Calculated properties

PBE0@PBE run on Ga1 In1 N2, (11-20)-oriented film, about 8 Å thick (on the ordered crystal's own axes), with Sb for the outermost In finished: E_vac − E_CBM = 3.07 eV
PBE+D3(BJ) run on monoclinic Hf1 Se4 Zr1 [P21/m], 2D sheet, 2 layers finished: E_vac − E_CBM = 5.15 eV
PBE+D3(BJ) run on 1T-tin disulfide, 2D sheet, 4 layers finished: E_vac − E_CBM = 5.27 eV; vs lab value: SnS2 (P-3m1): electron affinity 4.16 eV (single crystal, 300 K, slight surface contamination, possible band bending, XPS and IPES)
r²SCAN+D4 run on orthorhombic Au1 K1 S1(100) slab [Cmcm], 9.4 Å film finished: E_vac − E_CBM = 2.01 eV